crystal & symmetry & theory & remark & result \\
\hline
Cu$_{3}$Ge & No. 194 & r2SCAN & metallic, and in good metals electrons carry most of the heat & electronic thermal conductivity LσT at 300 K (Wiedemann–Franz) 97 W/(m K); K/μ 2.94; longitudinal wave velocity 4.88 km/s; transverse sound velocity 2.36 km/s; mean sound velocity v$_{m}$ 2.65 km/s; Θ$_{D}$ 342 K; theoretical minimum κ$_{L}$ 1.0 W/(m K) \\
Pd$_{3}$MgO$_{6}$ & No. 65 & GW (G₀W₀@r2SCAN) & - & calculated E$_{g}$^dir 1.07 eV; quasiparticle renormalization factor Z at the VBM 0.69; renormalisation factor Z at the conduction-band minimum 0.72; calculated band gap including spin-orbit coupling 1.06 eV; calculated smallest same-k valence-to-conduction gap with SOC 1.06 eV \\